LAK on r2SCAN geometries run on MgZnO₂, Pmc2₁ phase, with 12.5% of Zn replaced by Sn (2.6 × 10^21 cm^-3), ordered alloy, periodic dopants in charge state q = 0, undoped lattice parameters from r2SCAN, w/o SOC (remark: not checked against measurements; the host is distorted throughout the cell; one dopant per cell can't show mixed charge states) finished: number of free carriers each dopant contributes to the host bands = 0.00
TASK on r2SCAN geometries run on 3C-SiC:Mg (F-43m, [Mg] = 1.5×10²¹ cm⁻³, 3.12% of C sites), periodically repeated neutral impurity with 3m point symmetry, at the pure host's r2SCAN lattice constants, SOC not included (remark: not checked against measurements; another form is close in energy, and other methods may prefer it; one dopant per cell can't show mixed charge states) finished: number of free carriers each dopant contributes to the host bands = 0.00